{"formula": "α-PbO2-type TiO2 with 2 Y for Ti and 1 W for Ti in 16 formula units", "case": "lowest arrangement found, stress-free", "xc": "DFT-LDA", "remark": "the same calculation in r2SCAN+rVV10 missed its lab check; the rutile cell can't hold a distortion that may lower it; the α-PbO2-type cell is partly reconstructed; these methods wrongly put other TiO2 phases below rutile; the α-PbO2-type cell's phonons weren't tested", "total-energy difference (this phase minus rutile) [meV per formula unit]": -78.0}
{"formula": "rhombohedral BaO3Ti", "sg": "R3m", "case": "Rh_Ti", "xc": "HSE06 hybrid DFT", "remark": "the carriers may be the host's own; a charge may not be stable; a further charge may be stable", "lowest stable charge state q [e]": -3}
{"formula": "gaseous SnMe2(iPr)", "case": "name: isopropyldimethyltin", "xc": "binary-encounter-Bethe (BEB) theory on G0W0 levels//ωB97X-D3(BJ)", "remark": "this method missed its lab check", "maximum total ionisation cross section by electron impact [Å²]": 20.5}
{"formula": "SiH3CH3* → SiH2CH3* + H* on Co-precovered Co/Si-terminated CoSi(100) (20.5 Co/nm²)", "case": "surface cell area 1.17 nm²", "xc": "RPBE//rev-vdW-DF2", "remark": "an adsorbed state may be short-lived; only an estimate, as no saddle converged", "reverse activation energy relative to the separately adsorbed products [eV]": 0.88}
{"formula": "Ti", "sg": "P63/mmc", "xc": "RPBE on rescaled r2SCAN geometries", "remark": "not checked against measurements", "ballistic conductance per cross-sectional area of the bulk crystal for [11-2-3] transport at 300 K [×10¹⁵ S/m²]": 0.670}
{"formula": "amorphous Ga2O3 (a-Ga2O3)", "case": "nearest metal to an H on metal at an O vacancy holding two H (charge +2)", "xc": "r2SCAN meta-GGA", "remark": "such values missed their lab check; a learned potential made the glass", "site-averaged magnitude of the ⁷¹Ga NMR quadrupolar coupling C_Q (8 such Ga sites) [MHz]": 16.3, "⁷¹Ga nuclear quadrupole coupling constant C_Q (smallest absolute value, 8 sites with Ga in that position) [MHz]": 10.8, "maximum magnitude of C_Q(⁷¹Ga) over 8 such Ga sites [MHz]": 27.8, "std. dev. (1σ) of abs(C_Q) for ⁷¹Ga over 8 sites where the atom is Ga [MHz]": 5.8, "⁷¹Ga mean absolute C_Q over 4 sites bonded to 3 O and 1 H [MHz]": 18.9, "⁷¹Ga mean absolute C_Q over 4 sites bonded to 4 O and 1 H [MHz]": 13.7}
{"formula": "AlCTi2", "sg": "P63/mmc", "case": "Mₙ₊₁AXₙ structure, (10-10) plane sheared along [-12-10], remaining stresses relaxed to zero", "xc": "DFT (PBEsol)", "remark": "not checked against measurements", "critical engineering shear strain at the stress peak [%]": 20}
{"formula": "heavily boron-doped GaN (P63mc, 6.25% of the gallium replaced, 2.7×10²¹ dopant atoms/cm³)", "case": "non-SOC calculation, ordered array of neutral impurities, host at its undoped r2SCAN lattice constants", "xc": "r2SCAN meta-GGA", "remark": "not checked against measurements", "conduction band velocity renormalization v/v_undoped at the nominal Fermi level for one electron per dopant (corrected for Brillouin-zone folding)": 0.88, "Bloch spectral weight of the unfolded CB where EF would lie if each dopant donated one electron [%]": 77, "B character of the conduction band at the Fermi level corresponding to one electron per dopant [%]": 4.8, "wavefunction weight of the undoped conduction band on the replaced atom, at the nominal Fermi level for one electron per impurity atom [%]": 2.2}
{"formula": "gas-phase protolysis SiH(N(CH3)2)3 + CH3SH → SiH(N(CH3)2)2(SCH3) + HN(CH3)2", "xc": "ωB97M-V//ωB97X-D3(BJ)", "remark": "this method missed its lab check on activation energies; part of the path wasn't followed, so the barrier may be higher", "activation enthalpy ΔH‡ at 298 K for the singlet pathway from isolated reactants [kJ mol⁻¹]": 67.2}
{"formula": "gaseous GeH2(CO)", "case": "name: carbonyldihydridogermanium", "xc": "binary-encounter-Bethe (BEB) theory on G0W0 levels//ωB97X-D3(BJ)", "remark": "not checked against measurements", "Maxwellian electron-impact ionization rate coefficient at Te = 2 eV [m³/s]": 3.9e-16, "Maxwellian electron-impact ionization rate coefficient at Te = 3 eV [m³/s]": 2.6e-15, "Maxwellian electron-impact ionization rate coefficient at Te = 5 eV [m³/s]": 1.4e-14, "Maxwellian electron-impact ionization rate coefficient at Te = 10 eV [m³/s]": 6.2e-14}
{"formula": "clean GaAs(110) slab", "case": "surface Ga atom (bonded to 3 As, and to F of the adsorbate; 2.4 Å below the adsorbate-free surface's top heavy atom) beside reacted ClF3 (split into Cl (on As), F (on As) and 2 × F (on Ga)), coverage 0.74 × 10¹⁴ cm⁻²", "xc": "r2SCAN ΔSCF on r2SCAN+rVV10 geometries", "remark": "its lab check passed, but had no case like this; its calibration, in a metal, may not carry over; other products may be lower", "BE(Ga 2p3/2) relative to E_vac of the surface prior to adsorption (single-line experimental calibration) [eV]": 1122.32}
{"formula": "cubic ZnS (F-43m) doped with Cl on 6.25% of the S sites (1.6×10²¹ cm⁻³)", "case": "non-SOC calculation, ordered array of neutral impurities, host at its undoped r2SCAN lattice constants", "xc": "HSE06 on r2SCAN geometries", "remark": "not checked against measurements; the sampled k-points may miss some valleys", "electron Fermi energy (EF − Ec) with the donors replaced by host atoms and their electrons compensated by jellium [eV]": 1.279}
{"formula": "Pca2₁ ZrO2 with Ge on 3.12% and Ti on 3.12% of the cation sites", "case": "mechanically free, single SQS configuration Zr30GeTiO64, uniform polarization flip, spacer layers turn polar and polar layers turn into spacers", "xc": "r2SCAN meta-GGA", "remark": "not checked against measurements", "ferroelectric switching energy barrier [meV per formula unit]": 21.9, "energy of the polarization-reversed state with respect to the starting state, for a fixed dopant arrangement [meV per formula unit]": 0.2, "Ps = ΔP/2 along the c axis [μC/cm²]": 44.5}
{"formula": "one HF molecule on a free-standing h-BN sheet one atomic layer thick with a hole made by removing one N atom and its three nearest neighbours, its 6 edge atoms each bearing a single H", "xc": "r2SCAN+rVV10", "ZPE corr. at the pass-through TS vs. free gas [eV]": 0.069}
{"formula": "gas-phase formation of SiBr2(OCH3)2 and HBr from SiBr3OCH3 and CH3OH by protonolysis", "xc": "PBE0-D3(BJ)//ωB97X-D3(BJ)", "ΔHr(T = 298 K) [kJ mol⁻¹]": -27.6}
{"formula": "CuI(ads) on θ-CuAl2(001) (Al-term., 6.8 CH3/nm² preadsorbed)", "case": "surface cell area 1.46 nm²", "xc": "r2SCAN+rVV10//rev-vdW-DF2", "remark": "the same calculation in rev-vdW-DF2 missed its lab check on clean surfaces; the surface itself rearranges; the layer rearranges into a higher form than its reference, and a lower one may exist", "chemisorption or physisorption energy (negative if bound) [eV]": -3.19, "weakening of adsorption relative to the clean surface (positive if weaker) [eV]": 0.32}
{"formula": "monoclinic ZrO2(-111) hydroxylated to 4.5 bridged OH groups/nm²", "case": "O atom (bonded to C, and to Zr of the surface) of intact adsorbed MeCHO, coverage 0.75 × 10¹⁴ cm⁻²", "xc": "r2SCAN ΔSCF on r2SCAN+rVV10 geometries", "remark": "not checked against measurements; a bond of the surface opens", "core-level O 1s binding-energy shift (relative to O bonded to C in gaseous MeCHO) [eV]": -3.00, "initial-state part of the O 1s shift (relative to O bonded to C in gaseous MeCHO) [eV]": -0.81, "final-state (screening) part of the O 1s shift (relative to O bonded to C in gaseous MeCHO) [eV]": -2.19}
{"formula": "near-interface Si dangling bond (three O neighbours) with an extra Cl, SiO2 on Si(001) model 2", "case": "in the amorphous SiO2, 2.6 Å away from interface 1", "xc": "HSE06 hybrid DFT", "remark": "one site in one model; its depth differs with its charge; the site was built around H, so may be tight; a lower structure may be missing; not checked against measurements", "Eb vs. free Cl atom (EF = EV of Si, positive if bound) [eV]": 4.48}
{"formula": "amorphous In-Ga oxide (In:Ga = 1:5)", "case": "O atom (neighbours Ga at 1.85 Å (which has 5 O), Ga at 1.88 Å (5 O), Ga at 1.94 Å (4 O); 2.62 Å from the defect) at an O vacancy (charge 0; the missing O was bonded to 3 Ga; nearest metals Ga at 1.5 Å, Ga at 1.6 Å, Ga at 2.1 Å, Ga at 3.3 Å and Ga at 3.4 Å)", "xc": "LAK on r2SCAN geometries", "remark": "such values missed their lab check; a learned potential made the glass", "C_Q (e²qQ/h) of ¹⁷O [MHz]": 5.57, "electric-field-gradient (EFG) asymmetry η": 0.46}
{"formula": "amorphous InGaZnO_x (In/Ga/Zn molar ratio 3/2/1)", "case": "O atom (bonded to 3 In and 1 Zn; 3.65 Å from the defect) at interstitial H (charge +1; as a hydroxyl; nearest metals In at 2.6 Å, In at 2.6 Å, Ga at 2.6 Å, Ga at 2.7 Å and In at 3.0 Å)", "xc": "r2SCAN meta-GGA", "remark": "not checked against measurements; a learned potential made the glass; without the cell's charged background, about 0.2 eV higher per unit of positive charge; with the core hole its sign may differ", "O 1s binding energy shift in the initial-state approximation, relative to the O mean in the pristine film [eV]": 0.40, "initial-state O 1s core-level binding energy shift relative to the same atom in the defect-free structure [eV]": 0.06}
{"formula": "the reaction SiH4* → SiH3* + H* on Si-terminated tetragonal MoSi2(112) precovered with 2.4 (CH3)3CN per nm²", "case": "1.65 nm² cell", "xc": "RPBE//rev-vdW-DF2", "remark": "the reactant is unbound in this method, so this means little", "reaction barrier measured from the adsorbed reactant [eV]": 1.45}
{"formula": "adsorbed CH2CHCCH on Al-terminated NiAl(100)", "xc": "RPBE//rev-vdW-DF2", "remark": "the same calculation in rev-vdW-DF2 missed its lab check", "chemisorption or physisorption energy (negative if bound) [eV]": -2.83, "E_f (vs. CH4(g), H2(g)) [eV]": 4.29}
{"formula": "polar Pca2₁ phase of HfO2 with 12.5 cat.% Ce", "case": "Hf28Ce4O64 SQS supercell, one configuration, matched to the polar phase's (001) plane at 0% biaxial strain, own lowest-energy orientation", "xc": "DFT-LDA", "remark": "not checked against measurements", "short lattice constant of the pseudocubic cell [Å]": 5.032, "pseudocubic lattice parameter bpc, with apc ≤ bpc ≤ cpc [Å]": 5.061, "long-axis lattice parameter of the pseudocubic cell [Å]": 5.218}
{"formula": "[Ce(C3H6NO2)(H2O)7]²⁺ dissolved in water", "case": "capped square antiprismatic, doublet, ligand bound by 1 amine N and 1 carboxyl O; ligand, in any protonation state: L-alaninate", "xc": "ωB97M-V/SMD//B3LYP-D4 with no outer waters", "partial charge on Ce from IAO population analysis [e]": 1.43, "intrinsic atomic orbital charge on the L-alaninate ligand [e]": -0.52, "average IAO charge per water ligand [e]": 0.16, "partial charge on the most positive H atom from intrinsic atomic orbital analysis [e]": 0.428, "Ce spin population": 1.01}